Calculated properties

Formula	Symmetry	System	Theory	Remark	Phonon-scattering resonance frequency f_res [THz]
4H-silicon carbide	P6_3mc, no. 186	Zn atom occupying a C lattice site, polytype 4H, C h-site, defect charge +1, spin 2S = 3	r2SCAN + T-matrix	not checked against measurements; the defect's scattering is probably a little low; a weak resonance can come from the cell's size; leaves out scattering by the defect's spin or reorientation	4.2
cubic diamond (carbon)	-	W interstitial defect, charge state q = 0	r2SCAN + T-matrix	not checked against measurements	5.3
ZnInGaO4	R3m	Ta on Zn's site, ordered model, charge +3	HSE06 (partly with r2SCAN force constants) + T-matrix	not checked against measurements; the defect's scattering is probably a little low; a weak resonance can come from the cell's size; the real, disordered material conducts heat much less well	1.9